Pt2PbO4 (space group P-1), Sn substituting for Pt (site 3 of 4), 1 in 8 by GGA-PBEsol => energy of substitution -0.91 eV
GeSi3C3Sn (space group P3m1), Al incorporated on the Ge sublattice, substituted fraction x = 1/4 by LDA (remark: doubtful: it includes the strain energy of another functional's geometry) => energy of substitution 0.03 eV
BaMn2Sb2 (space group I4/mmm), K incorporated on the Ba sublattice, substituted fraction x = 1/5 by GGA-PBEsol => energy of substitution 1.47 eV
WMoS2Se2 (space group P-6m2), Sc incorporated on the Mo sublattice, substituted fraction x = 1/4 by r2SCAN+rVV10 (remark: doubtful: it includes the strain energy of another functional's geometry) => energy of substitution -0.06 eV
MoSeTe (space group P-6m2), Cl incorporated on the Se sublattice, substituted fraction x = 1/8 by rev-vdW-DF2 => energy of substitution 0.64 eV
TiTaC2 (space group P4/mmm), Zr incorporated on the Ta sublattice, substituted fraction x = 1/8 by GGA-PBE => energy of substitution -0.02 eV
Mg3MnNi2 (space group Fd-3m), Cr substituting for Mn, 1 in 4 by PET-OMat-S (machine-learned potential) => energy of substitution 0.67 eV
InGa3Te2Se2 (space group P3m1), Ge substituting for Ga (next to 1 Ga and 3 Se), 1 in 12 by PET-OMat-S+D3(BJ) (machine-learned potential) => energy of substitution 1.15 eV
HfTiS4 (space group Cmmm), Zr substituting for Hf, 1 in 4 by GGA-PBEsol => energy of substitution 0.10 eV
NaBeAs (space group P63/mmc), B substituting for Be, 1 in 8 by GGA-PBEsol (remark: doubtful: it includes the strain energy of another functional's geometry) => energy of substitution 1.91 eV
InGaZnO4 (space group R3m), Cd substituting for Ga, 1 in 4 by GGA-PBE (remark: doubtful: it includes the strain energy of another functional's geometry) => energy of substitution 3.56 eV
GaP, As incorporated on the P sublattice, substituted fraction x = 1/16 by PBEsol+D3(BJ) (remark: doubtful: it includes the strain energy of another functional's geometry) => energy of substitution 0.21 eV
Sn3GeO8 (space group Cmmm), vanadium incorporated on the Sn sublattice (site 1 of 2), substituted fraction x = 1/6 by GGA-PBE => energy of substitution -1.89 eV
monoclinic K2SnCl6, Na incorporated on the K sublattice, substituted fraction x = 1/8 by SevenNet-0 (machine-learned potential) => energy of substitution 0.62 eV
In2PSb (space group R3m), Sn incorporated on the Sb sublattice, substituted fraction x = 1/7 by GGA-PBEsol => energy of substitution 0.64 eV
pyrophanite (MnTiO3) (space group R-3), vanadium incorporated on the Ti sublattice, substituted fraction x = 1/8 by GGA-PBE => energy of substitution 2.29 eV